FeAs₂ (space group No. 58), uniaxially strained by +3% along [100]; GW (G0W0@PBEsol); calculated band gap E_g: 0.36 eV [lab value: unstrained FeAs2 (Pnnm): band gap 0.22 eV (298 K)]